DFT results

According to PBEsol, tetragonal Os4Rh5 (No. 139) has a bulk modulus of 346 GPa.

According to SevenNet-0 (machine-learned potential), orthorhombic Sr2CrF6 (No. 64) has a bulk modulus of 54 GPa.